Calculated properties

When the gas-phase dissociative ionization e⁻ + ReO3(OMe) → ReO3 + OCH3⁺ (rearranged) + 2 e⁻ is calculated with r2SCAN-D4//ωB97X-D3(BJ) (remark: not checked against measurements), the thermochemical onset at 0 K is 11.67 eV.